DFT-HSE06 run on Be2GeS4 (space group I-4) finished: net magnetization = 0.0 Bohr magnetons per atom
DFT-r2SCAN run on Fe3Sb (space group Pm-3n) finished: theoretical density = 8.60 g/cc, formation energy ΔE_cp relative to the most competing phases = 107 meV/atom, E_coh = 4.03 eV/atom, DOS at E_F = 0.62 per eV per atom
r²SCAN+rVV10 run on Zn2Sn2As3P (space group C2) finished: largest eigenvalue of κ_lat (r2SCAN, phonon BTE, T = 300 K) = 19.40 W m-1 K-1
G0W0 from r²SCAN run on CaMg2P2 (space group P-3m1) finished: offset of the lowest direct bandgap above the fundamental bandgap in one-shot GW before excitonic corrections = 0.98 eV